Computed values

Ca₂SbVO₆ (I4/m) / DFT-PBE / formation enthalpy -2.32 eV/atom
BaPbTi₂O₆ (Pmm2) / DFT (LDA) (remark: doubtful: it includes the strain energy of another functional's geometry) / formation enthalpy -3.00 eV/atom